Calculated properties

[DFT (PBEsol)] Ti6CoGa2 in P-62m, Mn substituting for Ti (14-fold site), 5.56% Mn: density of states within about 0.4 eV of the Fermi level = 1.142 states/eV per atom, spin polarisation near the Fermi level = 1.22 %, net spin moment of the cell = 0.803 μB, largest spin moment on one atom = 2.223 μB